{"compound": "SiH3 adsorbed on Ru(0001) precovered with 7.9 O per nm²", "system": "1.02 nm² cell", "method": "rev-vdW-DF2", "shortest bond from adsorbate Si to surface Ru [Å]": 2.34, "shortest bond from adsorbate H to surface Ru [Å]": 1.73, "longest Si-H bond length within the adsorbate [Å]": 1.75}
{"compound": "cyclo[C(CH₂CH₃)(SiCl₂)CHCHCHCH] on Ru/Si-terminated CsCl-type RuSi(110)", "method": "rev-vdW-DF2", "shortest bond from adsorbate Si to surface Ru [Å]": 2.37, "shortest bond from adsorbate Si to surface Si [Å]": 2.79, "shortest bond from adsorbate Cl to surface Ru [Å]": 2.60, "shortest bond from adsorbate C to surface Ru [Å]": 2.24, "longest C-C bond length within the adsorbate [Å]": 1.58, "C-Si bond length within the adsorbate [Å]": 1.96}